DFT results

| crystal | space group | case | experimental value | method | calculated Eg (direct) [eV] |
|---|---|---|---|---|---|
| chalcopyrite LiGaTe2(110) slab | I-42d, tetragonal | 6.8 Å thin film | bulk LiGaTe2 (chalcopyrite, I-42d): band gap = 2.41 eV (single crystal, 298 K) | PBE | 1.810 |